According to transition-state theory on r2SCAN+rVV10, the reaction Si(OH)(OtBu)3 → C12H27O4Si* + H* (by O-H scission; Si(OH)(OtBu)3 = tris(tert-butoxy)(hydroxy)silane) at a full inhibitor layer of butanethiol (bound by BuSH → C4H9S* + ½ H2; 6.1 per nm²), less one molecule per cell, on clean Cu(111) (1.48 nm² cell, gas at 10 Pa) (remark: not checked against measurements; a surface atom is drawn up, over an unknown barrier; from a constrained structure, not a true saddle; the final products' energy is unknown; the inhibitors move aside, over an unknown barrier; with estimated vibrations) has a log10 of net reaction events per site per second at 150 °C, disregarding competing reactions of -37.0, a log10 of net reaction events per site per second at 250 °C, disregarding competing reactions of -30.3 and a log10 of net reaction events per site per second at 350 °C, disregarding competing reactions of -25.7.
According to ωB97M-V//r2SCAN+rVV10, the reaction N-H* + Hf(MeCp)2Me(OMe) → N-Hf(MeCp)2Me* + MeOH (Hf(MeCp)2Me(OMe) = methoxo(methyl)bis(methylcyclopentadienyl)hafnium) on α-cristobalite SiO2(101) with 4.9 NH2 per nm² (1.63 nm² cell) (remark: not checked against measurements; the slab has a lower form; the surface is metastable, as it has a lower form) has a reaction energy from the separated reactants to the separated products of 0.10 eV.
At the transition-state theory on rev-vdW-DF2//r2SCAN+rVV10 level, the reaction [C6H5O]* + MoCl5 → Cl* + [C6H5O]MoCl4 at a full inhibitor layer of phenol (bound by phenol → C6H5O* + ½ H2; 5.6 per nm²), less one molecule per cell, on pristine TiN(100) (1.78 nm² cell, gas at 10 Pa) (remark: not checked against measurements; each molecule is taken to wait as the bound ion; from a constrained structure, not a true saddle; its electronic state is in doubt; the adsorbed precursor is ionized, so this holds only at about one per cell; the top may be a constrained point on the way into the layer; with estimated vibrations) shows a lg(k/s⁻¹) for the reaction starting from the adsorbed state, 400 °C of -4.9.
According to rev-vdW-DF2//r2SCAN+rVV10, the reaction Mo(PhEt)2 → Mo(PhEt)* + PhEt (Mo(PhEt)2 = bis(ethylbenzene)molybdenum) on Mo native oxide, modeled as a-MoO3 with 4.1 OH/nm² (1.46 nm² cell) (remark: r2SCAN+rVV10 missed its lab check on barriers; a lower path may exist; from a constrained structure, not a true saddle; one patch of a glass that a learned potential made) has an activation energy from the adsorbed state of 0.84 eV and a ΔETS (vs. separated reactants) of -1.44 eV.
According to HSE06-D3(BJ)//r2SCAN+rVV10, a full inhibitor layer of FC6H4NH2 (bound by FC6H4NH2 + OH* → C6H5NF* + H2O) on OH-terminated amorphous HfO2 (6.7 OH nm⁻²) (1.19 nm² cell, 3.3 molecules per nm²) (remark: r2SCAN+rVV10 missed its lab check on layers' densities and losses; one patch of a glass that a learned potential made) has a reaction energy per molecule, averaged over the layer of -0.01 eV.
According to transition-state theory on optB88-vdW//r2SCAN+rVV10, the reaction C11H26NSi* + H2O → C11H27NOSi + H* at a full inhibitor layer of (dimethylamino)dimethyl(octyl)silane (bound by SiMe2(nOct)(NMe2) → SiC11H26N* + CH3*; 1.3 per nm²) on clean W(110) (1.48 nm² cell, gas at 10 Pa) (remark: r2SCAN+rVV10 missed its lab check on layers' densities and losses; crowded by its periodic images; the reference surface relaxed to a lower form) has a log kb (base 10, backward reaction, s⁻¹) at 250 °C of -7.8 and a log10 of the reaction probability at 250 °C of -14.0.
At the transition-state theory on HSE06-D3(BJ)//r2SCAN+rVV10 level, bis(ethylcyclopentadienyl)ruthenium adsorbed on a full inhibitor layer of octylphosphonic acid (bound by OctPO3H2 + NH2* → PC8H18O3* + NH3; 4.3 per nm²), less one molecule per cell, on a-Si3N4 with an areal density of 4.3 per nm² for NH2 and 4.3 per nm² for NH (1.16 nm² cell) (remark: not checked against measurements; one patch of a glass that a learned potential made; the reference layer relaxed to a lower form; the slab has a lower form; with estimated vibrations) shows a log10 of the rate constant for non-dissociative desorption in s⁻¹ at 150 °C of 12.2.
According to optB88-vdW//r2SCAN+rVV10, the reaction [C6H6N]* + Hf(MeCp)2Me2 → Me* + [C6H6N]Hf(MeCp)2Me* (Hf(MeCp)2Me2 = dimethylbis(methylcyclopentadienyl)hafnium) at a full inhibitor layer of aniline (bound by aniline → C6H6N* + ½ H2; 1.9 per nm²) on bare Ru(0001) (1.57 nm² cell) (remark: not checked against measurements) has an E(adsorbed products) − E(separated reactants) of -1.50 eV.